GFN1-xTB (tight binding) gives As1 In5 P4 in I$\bar{4}$, No. 82 a lowest optical phonon at the zone centre (negative if imaginary) of 58.74 cm⁻¹.

DFT-LDA gives As1 Cd1 Se1 Tl1 in R3m, No. 160 a lowest optical phonon at the zone centre (negative if imaginary) of 30.28 cm⁻¹.